| Compound | Symmetry | Theory | Result |
|---|---|---|---|
| CuGaSeS | P$\bar{4}$ | r2SCAN meta-GGA | formation energy -0.6 eV/atom |
| MnFe$_2$Pb$_3$ | Cmmm | DFT (PBEsol) | lowest optical phonon at the zone centre (negative if imaginary) 58.36 cm⁻¹ |